First-principles data

RuFe$_{2}$Ni (P4/mmm) by MACE-MPA-0 (machine-learned potential) => c$_{11}$ 199.8 GPa, c$_{12}$ 202.1 GPa, c$_{13}$ 142.1 GPa, c$_{33}$ 227.5 GPa, c$_{44}$ 120.9 GPa